DFT results

r²SCAN predicts that a (100)-oriented surface of vanadium titanium molybdenum oxide V2TiMoO8 [No. 35] (9.7 Å thin film) has a vacuum work function of 5.5 eV. PBEsol+DMFT gives the (111) surface of Fe3As [Pm-3m] (4.1 Å film) a calculated VBM–CBM gap of 0.0 eV. r²SCAN predicts that Ti-site Zr (next to 1 Ru) in Ti4TaRu intermetallic [No. 12] (1 of 24 replaced) has a unit-cell parameter a of 9.547 angstrom, a lattice parameter b of 4.518 angstrom, a cell parameter along the c axis of 5.554 angstrom, a mean nearest-neighbor distance d_NN of the dopant site of 2.622 angstrom and a per-atom volume change ΔV/V_0 of 0.917 %. PET-MAD-S 1.6 (machine-learned potential) predicts that Ti4AgAl5 intermetallic [No. 123] has a VRH shear modulus G of 57.55 GPa, an aggregate Young's modulus Y (VRH) of 146.4 GPa, a C11 of 202.8 GPa, a C12 of 34.92 GPa, a C13 of 83.13 GPa and a C33 of 156.3 GPa. r²SCAN predicts that substitutional vanadium in hcp Ru [No. 194] (V doping level: 6.25%) has an electronic density of states near the Fermi level (within about 0.4 eV) of 0.797 states/eV per atom. r²SCAN gives a (100)-oriented surface of Mg2Ga2Al3 intermetallic [No. 12] (14.2 Å thin film) a vacuum work function of 4.0 eV. MACE-MPA-0+D3(BJ) (machine-learned potential) gives a (010)-oriented surface of Al3PAs2 [No. 44] (11.9 Å thin film) a γ_surf of 0.9 J/m^2. r²SCAN gives Ti-site Pd in Cu3Au-type TiPt3 (1 of 8 replaced) (remark: doubtful) an electronic density of states near the Fermi level (within about 0.4 eV) of 0.540 states/eV per atom. GGA-PBEsol gives a (100) surface slab of Pd8Au3 intermetallic (≈8-Å-thick layer, film plane {510} in the underlying cubic frame, outermost Pd exchanged for Ag) an average distance from each atom to its closest neighbor of 2.735 angstrom, a thickness between the outermost atoms of 8.095 angstrom and a distance from a substituted site to the nearest host atom in the film of 2.754 angstrom. HSE predicts that PdAu3Cu2In3 intermetallic [No. 189] (remark: doubtful: it includes the strain energy of another functional's geometry) has a formation energy of -0.2 eV atom⁻¹. HSE predicts that a (010)-oriented surface of titanium vanadium oxide TiVO4 [No. 11] (11.0 Å thin film) has a γ_surf of 0.5 J/m^2. AM05 predicts that a (11-20)-oriented surface of Ca2AsI [No. 166] (10.8 Å thin film) has an ionization potential of 3.5 eV. r²SCAN predicts that Al-site vanadium in nickel aluminum oxide NiAl2O4 [No. 141] (1 of 8 replaced) (remark: doubtful: the cell isn't fully relaxed) has an electronic density of states near the Fermi level (within about 0.4 eV) of 0.094 states/eV per atom, a spin polarization near the Fermi level of -12.42 %, a total spin moment m_s of the cell of 10 μ_B and a maximum local spin moment of 1.677 μ_B. r²SCAN gives a neutral missing C atom (site 1 of 2) in titanium vanadium carbide Ti3VC3 [No. 63] (28-atom supercell) (remark: doubtful: the average over energy may be far from the value at the Fermi level itself, and can even change the other way) an electronic density of states near the Fermi level (within about 0.4 eV) of 0.459 states/eV per atom. r2SCAN+SOC predicts that a (100)-oriented surface of strontium silver aluminum silicide SrAgAl2Si [No. 44] (4.2 Å thin film) has a γ_surf of 1.0 J/m^2. r²SCAN predicts that Si substituting for Sb (site 4 of 5) in InSb5Te9 [P3m1] (6.67% Si) (remark: doubtful: the moment doesn't fit the electron count, so bands are partly filled on this k-mesh) has a total spin moment m_s of the cell of 0.723 μ_B and a maximum local spin moment of 0.102 μ_B.